Simulation summary

We ran HSE06, with the vacuum from r2SCAN on defect chalcopyrite Al2HgSe4(100) surface (#82) and found that its electron affinity by HSE06 is 4.77 eV and its ionisation energy by HSE06 at the most stable face is 7.20 eV.